Simulation summary

Formula & Space group & Case & Method & Remark & Result & measured \\
\hline
GaAl4As5 & I-4m2 & +2% uniaxial strain along [110] & B3PW91 & - & computed band-gap energy 2.40 eV & - \\
Sr2HfBiO6 & No. 14 & - & GGA-PBEsol & - & average volume per atom 14.4 Å3/atom & - \\
ordered Mg$_{0.6}$Hg$_{0.4}$Se & I-4m2, #119 & (001) biaxial strain, ε = -0.75% & GGA-PBEsol & - & computed band-gap energy 0.55 eV & - \\
KPrO2 & R-3m & - & MS-PBEl & - & electronic DOS in a window of about ±0.2 eV centered on the Fermi energy 0.973 states/eV per atom; mean magnitude of the group velocity on the Fermi surface 0.753 10⁵ m/s; spin polarization near the Fermi level 100 %; largest on-site spin moment 1.908 μB & - \\
lanthanum zirconium nickel germanide LaZrNi$_{2}$Ge$_{2}$ & P-3m1, #164 & - & MACE-MPA-0 (machine-learned potential) & - & formation energy per atom -0.77 eV per atom & - \\
CoPtPd2Si5 & P3m1 & -3% uniaxial strain along [0001] & rMS-RPBEl & - & electronic DOS in a window of about ±0.2 eV centered on the Fermi energy 0.399 states/eV per atom & - \\
Ni-Al compound Ni$_{5}$Al$_{3}$ & P3m1, #156 & - & AM05+SOC & - & electronic DOS in a window of about ±0.2 eV centered on the Fermi energy 1.015 states/eV per atom; largest on-site spin moment 0.598 μB; largest magnitude of the atomic orbital moment μ$_{L}$ 0.057 μB & - \\
C$_{8}$H$_{16}$N$_{2}$O$_{8}$S$_{2}$ & P-1, #2 & at a pressure of 2 GPa & DD-RSH-CAM & - & computed band-gap energy 6.66 eV & - \\
TiGe$_{2}$O$_{6}$ & P-31m, #162 & lattice parameters set to ZrGe$_{2}$O$_{6}$ values & GGA-PBEsol & doubtful & harmonic mean of the directional hole effective masses 1.409 m₀ & - \\
Al$_{2}$Ga$_{6}$P$_{2}$Sb$_{5}$As & Cm, #8 & - & HSE & - & computed E$_{g}$^dir 0.562 eV & - \\
CrAsS$_{4}$ & C2/m, #12 & starting from the C2 structure & rVV10 & - & largest on-site spin moment 2.621 μB; total energy with respect to the C2/m structure (form 1) 0.000 meV per atom & - \\
CaTaNO2 & No. 99 & - & GGA-PBEsol & - & computed band-gap energy 1.47 eV & CaTaNO2 (perovskite, Pnma): band gap = 2.4 eV \\
bismuth dioxide (BiO$_{2}$) & C2/c, #15 & - & GGA-PBEsol & - & incompressibility 87 GPa & - \\
Al$_{4}$SiO$_{8}$ & C2/m, #12 & (001) biaxial strain, ε = -2.4% & r²SCAN & - & CBM effective mass 0.43 m₀ & - \\
B$_{4}$NP$_{2}$As & Pmm2, #25 & - & AM05 & - & average volume per atom 10.5 Å3/atom & - \\
kyanite (Al$_{2}$SiO$_{5}$) & P-1, #2 & (100) biaxial strain, ε = -3.6% & HSE & - & computed band-gap energy 8.15 eV & unstrained Al2SiO5 (kyanite, P-1): band gap = 9.4 eV (300 K, normal-incidence specular reflectance) \\